First-principles data

SCAN+rVV10 gives ordered Ge3.5Si3.5C [Cm, No. 8] a calculated highest occupied to lowest unoccupied eigenvalue gap of 0.000 eV.
AM05 predicts that ruthenium incorporated on the aluminum sublattice in 2H-CuAlO2 (25% Ru) (remark: doubtful: the moment doesn't fit the electron count, so bands are partly filled on this k-mesh) has a calculated highest occupied to lowest unoccupied eigenvalue gap of 0.000 eV.
rev-vdW-DF2 gives aluminum incorporated on the silicon sublattice (site 4 of 4) in Ti3Si4C7 [R3m, No. 160] (25% Al) a calculated highest occupied to lowest unoccupied eigenvalue gap of 0.000 eV.
r²SCAN0 gives Sr substituting for Sc in 2H-ScCuO2 [P63/mmc] (1 in 8) (remark: doubtful: a hybrid seldom loses a moment, so this one has probably kept a false state from its start) a calculated highest occupied to lowest unoccupied eigenvalue gap of 0.000 eV, a net magnetic moment of the simulation cell (spin only) of 0.000 μB and a maximum site-projected spin moment of 0.000 μB.
GGA-PBEsol gives BaCoS2O8 [R-3] a calculated highest occupied to lowest unoccupied eigenvalue gap of 0.469 eV.
rVV10 predicts that a neutral Te-on-W antisite (next to 6 Te) in WMoSeTe3 [Pmm2] (24-atom cell) has a calculated highest occupied to lowest unoccupied eigenvalue gap of 0.000 eV.
N12 predicts that a neutral silicon vacancy (site 3 of 9) in ordered Sn0.0625Ge0.125Si0.8125 [Cm, No. 8] (32-atom cell) has a calculated highest occupied to lowest unoccupied eigenvalue gap of 0.000 eV.
LDA gives a neutral calcium vacancy in CaMn2NAs [Cmcm, No. 63] (30-atom cell) a calculated highest occupied to lowest unoccupied eigenvalue gap of 0.000 eV.